We ran HSE06 on an Os$_{Ga}$ center in beta-gallium oxide (charge +2, spin 3/2, on the Ga site with 6 O at a mean 2.00 Å, about Cs symmetry, nucleus: Os with 6 O at 1.92 to 2.00 Å, part of the defect and with the most spin) (remark: transition-metal guests' couplings missed their lab check; the orbital term is left out, and may be large; the isotropic part lacks core polarization; in a test radical the isotropic part was over 25% off the all-electron value) and found that its ¹⁸⁹Os anisotropic hyperfine parameter b (A$_{∥}$ = a + 2b) is 1.72 MHz.
When an Os$_{Mg}$ center in B1 magnesium oxide (charge +2, spin 1, about D4h symmetry, nucleus: Os with 6 O at 1.98 to 2.05 Å, part of the defect and with the most spin) is calculated with r2SCAN on HSE06 geometries (remark: transition-metal guests' couplings missed their lab check; the orbital term is left out, and may be large; the isotropic part lacks core polarization; in a test radical the isotropic part was over 25% off the all-electron value), the ¹⁸⁹Os anisotropic hyperfine parameter b (A$_{∥}$ = a + 2b) is 38.3 MHz.
We ran PBEsol on HSE06 geometries on an Os$_{Zn}$ center in wurtzite zinc oxide (charge +1, spin 3/2, about Cs symmetry, nucleus: Os with 5 O at 1.96 to 2.25 Å, part of the defect and with the most spin) (remark: transition-metal guests' couplings missed their lab check; the ground state is unsure; the orbital term is left out, and may be large; the isotropic part lacks core polarization) and found that its ¹⁸⁹Os anisotropic hyperfine parameter b (A$_{∥}$ = a + 2b) is 29.4 MHz.